Computed values

## Ba$_2$ZrSnO$_6$ (Fm-3m), Cl$_{O}$, site fraction 1/24
MACE-MPA-0 (machine-learned potential) results
substitution energy: 3.08 eV

## L12 TiPt3 (Pm-3m), (111) surface, 13.5 Å film
r2SCAN meta-GGA results
DOS near E$_F$ (about ±0.2 eV): 0.373 states/eV per atom

## ThReB$_4$ (Cmmm), (010) face, 4.8-Å-thick slab
r2SCAN meta-GGA results
electron work function: 3.26 eV

## rock-salt ZrN (Fm-3m), (001) surface, 6.8 Å film
GGA-PBEsol results
electron work function: 2.24 eV
experiment: ZrN (Fm-3m): work function 3.9 eV

## HfTiSiGeO8 (I-4m2)
GGA-PBE results
m$_h$* (harmonic average over directions): 2.219 m0
polycrystalline shear modulus in the Voigt-Reuss-Hill approximation: 92.18 GPa
modulus of elasticity (Hill average): 241.1 GPa
elastic stiffness c11: 358.7 GPa
elastic stiffness c12: 93.89 GPa
elastic stiffness c13: 149.7 GPa

## HfZrO4 (P21/m)
PBE0@PBE results
computed energy band gap: 6.96 eV

## orthorhombic perovskite calcium manganese oxide, (100) face, 10.6-Å-thick slab
GGA-PBEsol results
remark: not the ground state
EA: 5.15 eV

## HfTi4N5 (R-3m)
WC results
DOS near E$_F$ (about ±0.4 eV): 0.396 states/eV per atom

## Pb4SnTe5 (C2/m), neutral Sn-on-Pb antisite (site 1 of 2), 30-atom cell
GGA-PBEsol results
average nearest-neighbor outward relaxation at the defect site: -0.052 Å
largest displacement of a host atom: 0.063 Å

## SiGe (Pmma), (001) face, 5.5 Å slab, dangling bonds saturated with H
HSEsol results
E$_{vac}$ − E$_{VBM}$: 5.74 eV

## NaInSe$_2$ (R-3m), (11-20) face, 7.9-Å-thick slab
GGA-PBEsol results
surface formation energy: 0.33 J/m2

## AgAu$_2$ (Immm), Ga$_{Au}$, 10% Ga doping
GGA-PBEsol results
unit-cell parameter a: 2.835 Å
lattice constant b: 4.124 Å
cell length c: 8.611 Å
avg. dopant–NN distance (12 neighbors): 2.855 Å
relative change in volume per atom: -0.379 %